Within mBEEF, HfIr5Al4 in P4/mmm (under uniaxial strain of +2.25% in the [001] direction, other dimensions fixed) is found to have an electronic DOS in a window of about ±0.2 eV centered on the Fermi energy of 0.189 states/eV per atom, an energy difference ΔE with respect to the unstrained lattice of 8.335 meV atom⁻¹ and an axial stress under uniaxial loading (tensile positive) of 8.539 GPa.
Within SCAN+rVV10, Pb2HgS2Br2 in C2/m is found to have a theoretical energy gap of 2.31 eV.
Zr6PdBi2 in P-62m was studied in HSE06, where its electronic DOS in a window of about ±0.2 eV centered on the Fermi energy equals 0.498 states/eV per atom.
Within HSE06, BeCu2SiS4 in Aem2 is found to have a mass per unit volume of 3.600 g/cm3, a mean nearest-neighbor separation of 2.150 Å, an a-axis length of 7.354 Å, a unit-cell edge length b of 7.304 Å and a cell parameter along the c axis of 10.04 Å.
Within PET-OMAD-S (machine-learned potential), ZrTaSi in I4/mmm is found to have a volume of 17.8 Å³/atom.
Within HSE06, Ta3HgN in Cmcm (remark: doubtful: it includes the strain energy of another functional's geometry) is found to have a formation energy per atom of -0.44 eV per atom.
ZrTiVN3 in P3m1 was studied in SCAN+rVV10, where its electronic DOS in a window of about ±0.2 eV centered on the Fermi energy equals 0.505 states/eV per atom.
Within PET-OMat-S (machine-learned potential), Zr4NiGaN2 in P-6m2 is found to have a bulk modulus K of 146 GPa.
LiAg2TaSe4 in P-42m was studied in r2SCAN, where its Voigt–Reuss–Hill shear modulus equals 7.98 GPa, its E_Hill equals 20.58 GPa, its C11 equals 44.65 GPa, its C12 equals 8.57 GPa and its C13 equals 4.21 GPa.
Within sX-LDA, VPt3Se6Te2 in P3m1 is found to have a net magnetization of 0.14 μB/atom.
Within PBEsol, Ba6Sr5CaMg4 in C2/m (+1% isotropic strain within the (010) plane) is found to have a volume of 46.2 Å³/atom.
Ca2Ga2O5 in Ima2 was studied in HSE06, where its theoretical energy gap equals 3.97 eV.